DFT results

Task: estimate the DFT (r2SCAN) result for a F interstitial (F_i) in rutile (titanium dioxide) (remark: with the framework broken).
Answer: binding energy (BE) of one additional F atom -1.27 eV

Q: What does DFT (r2SCAN) give for a F interstitial (F_i) in monoclinic V5C2 (C2/c)?
A: The binding energy (BE) of one additional F atom is 1.51 eV, the ΔV_rel(F_i) is 6.1 Å^3 and the change in total magnetic moment of the cell on adding one F atom is 0.00 μ_B.

Task: estimate the DFT (r2SCAN) result for a F interstitial (F_i) in orthorhombic Ti3RhN (Cmcm).
Answer: binding energy (BE) of one additional F atom 2.47 eV, ΔV_rel(F_i) 7.1 Å^3 and change in total magnetic moment of the cell on adding one F atom 0.00 μ_B

Q: What does DFT (r2SCAN) give for a F interstitial (F_i) in rhombohedral HfMoC2 (R3m) (remark: with the framework broken)?
A: The binding energy (BE) of one additional F atom is -1.13 eV.